Compound & Space group & System & Theory & Remark & Result & experiment \\
\hline
cesium gold zinc selenide CsAuZnSe$_{2}$ & Cmme & - & rev-vdW-DF2 & - & bulk modulus 24 GPa & - \\
Ba$_{4}$I$_{2}$PbSe & P2/m & sulfur replacing iodine (S$_{I}$) (site 1 of 2), site fraction 1/8 & hybrid DFT (HSE06) & - & calculated gap between filled and empty levels 0.000 eV & - \\
intermetallic Zr$_{3}$Pt$_{5}$ & P4/mmm & hafnium replacing zirconium (Hf$_{Zr}$) (14-fold site), site fraction 1/12 & hybrid DFT (HSE06) & - & substitution energy -0.1 eV & - \\
Rh3Zn2Al & Cmmm & - & EV93 & - & density of states within about 0.4 eV of the Fermi level 0.430 states/eV per atom & - \\
Ruddlesden-Popper Ba2SnO4 & I4/mmm & Br substituting for O (next to 1 Sn), 1 in 20 & DFT-PBEsol & - & substitution energy 3.3 eV & - \\
tin bismuth tantalum oxide Sn$_{2}$BiTaO$_{6}$ & R3 & antimony replacing tin (Sb$_{Sn}$) (site 2 of 2), site fraction 1/8 & DFT-PBEsol & doubtful: it includes the strain energy of another functional's geometry & substitution energy 2.1 eV & - \\
CuLa$_{3}$S$_{7}$Si & P6$_{3}$ & bismuth replacing sulfur (Bi$_{S}$) (site 2 of 3), site fraction 1/14 & DFT (r2SCAN) & - & substitution energy 4.4 eV & - \\
intermetallic VWMoPd & I4mm & - & r²SCAN-L & doubtful: it includes the strain energy of another functional's geometry & formation energy 0.0 eV per atom & - \\
intermetallic TaPd$_{2}$Zn & P4/mmm & (1 1 0) face, 8.0 Å slab & mBEEF & doubtful: it includes the strain energy of another functional's geometry & surface energy 1.9 J/m² & - \\
Sc3Zr & P63/mmc & (0001) surface, 5.1 Å film & DFT-PBEsol & - & work function 3.8 eV & - \\
intermetallic Y$_{3}$Zn & P4/mmm & neutral yttrium-site vacancy (V$_{Y}$) (4-fold site), Y-rich case, periodic cell with 32 atoms & DFT-PBEsol & - & formation energy 2.0 eV & - \\
Sb$_{3}$SnTe$_{6}$ & - & iodine replacing tellurium (I$_{Te}$) (site 3 of 6) in a sheet, site fraction 1/12 & vdW-DF-cx & - & work function 4.8 eV & - \\
intermetallic W$_{3}$Mo$_{2}$Ni & Amm2 & (0 1 0) face, 8.1 Å slab & HISS & - & calculated band gap 0.0 eV & - \\
Al3GaN4 & P3m1 & neutral Al vacancy (site 3 of 3), 32-atom cell, from the pure elements & DFT (r2SCAN) & - & formation energy 9.2 eV & - \\
Pb$_{5}$SSe$_{4}$ & I4/m & (0 0 1) face, 12.1 Å slab & hybrid DFT (HSE06) & - & electron affinity 3.1 eV & - \\
S$_{5}$Se$_{3}$Sn$_{2}$V$_{2}$ & Pm & arsenic replacing selenium (As$_{Se}$) (site 2 of 3), site fraction 1/6 & r²SCAN+D3(BJ) & - & lattice constant a 6.490 Å; lattice constant b 3.600 Å; lattice constant c 11.03 Å; mean distance from the doped site to its 3 nearest neighbours 2.607 Å; change in volume per atom -0.931 % & - \\
AlSnO3 & P-31m & Cd substituting for Al, 1 in 6 & DFT (r2SCAN) & - & calculated widest gap near the Fermi level 2.052 eV; calculated gap between filled and empty levels 0.000 eV & - \\
calcium zinc germanide CaZnGe & P6$_{3}$/mmc & aluminum replacing zinc (Al$_{Zn}$), site fraction 1/8 & PET-OMat-S (machine-learned potential) & - & substitution energy 0.3 eV & - \\
KO$_{8}$P$_{2}$Sb & R-3 & nitrogen replacing oxygen (N$_{O}$) (4-fold site), site fraction 1/32 & hybrid DFT (HSE06) & doubtful & calculated widest gap near the Fermi level 2.095 eV & - \\
nickel silicide Ni$_{3}$Si & Pm-3m & (3 1 1) face, 6.3 Å slab & hybrid DFT (HSE06) & - & calculated band gap 0.0 eV & bulk Ni3Si (Pm-3m): band gap 0 eV (metallic, no gap) \\
FeIr$_{2}$NiTa$_{2}$Zn$_{2}$ & P-4m2 & neutral zinc on the tantalum site (Zn$_{Ta}$), 32-atom cell, chemical potentials of the pure elements & BEEF-vdW & doubtful: it includes the strain energy of another functional's geometry & formation energy 0.8 eV & - \\
intermetallic ScHf$_{3}$Al$_{8}$ & P3m1 & tin replacing aluminum (Sn$_{Al}$) (site 3 of 4), site fraction 1/24 & DFT (LDA) & - & density of states within about 0.4 eV of the Fermi level 0.408 states/eV per atom & - \\
cadmium mercury telluride CdHgTe$_{2}$ & - & film, in (001) orientation,, film thickness ~12 Å, plane indexed on the ordered lattice & DFT-PBEsol & - & electron affinity 4.0 eV & - \\
OSiTi$_{3}$ & Cmcm & (1 1 0) face, 11.9 Å slab & DFT (LDA) & doubtful: it includes the strain energy of another functional's geometry & surface energy 2.6 J/m² & - \\